DFT results

According to GGA-PBEsol, Al4As5In2Sb (P3m1, #156) has a calculated band gap of 0.4 eV.
At the r²SCAN level, PbSe6Sn5 (C2/m, #12) shows a volume of 28 Å³ per atom.
According to r²SCAN, InN2Yb3 (P63/mmc, #194) has a density of states within about 0.4 eV of the Fermi level of 0.935 states/eV per atom.
According to r²SCAN, Cu2CoSn (R3m) (at 2.5 GPa) has a net moment of 0.4 μB per atom.
At the r²SCAN level, V6CSe2 (C2/m) shows a volume of 13 Å³ per atom.
At the rVV10 level, C14H4Se12 (P21) (remark: without LO-TO splitting) shows a top optical phonon of 3074 cm⁻¹.
At the HISS level, In3Pd2PtTi3 (P-62m, #189) shows a net moment of 0.4 μB per atom.
At the r2SCAN+D3(BJ)-ATM level, C7H6FN3O4S2 (P1, #1) shows a volume of 11 Å³ per atom.